Calculated properties

According to r2SCAN, tetragonal Sr5In3 [#140] has an Im ε_inter at ħω = 0.5 eV of 50, an Im ε_inter at ħω = 0.75 eV of 27, an Im ε_inter at ħω = 1 eV of 14, an Im ε_inter at ħω = 1.25 eV of 16, an Im ε_inter at ħω = 1.5 eV of 18 and an Im ε_inter at ħω = 2 eV of 17.
According to r2SCAN, orthorhombic CeCu2Al5 [#71] has an Im ε_inter at ħω = 0.5 eV of 59, an Im ε_inter at ħω = 0.75 eV of 49, an Im ε_inter at ħω = 1 eV of 39, an Im ε_inter at ħω = 1.25 eV of 33, an Im ε_inter at ħω = 1.5 eV of 30 and an Im ε_inter at ħω = 2 eV of 33.
At the r2SCAN level, CoPd7 [Fm-3m] shows an Im ε_inter at ħω = 3 eV of 10 and an Im ε_inter at ħω = 5 eV of 5.4.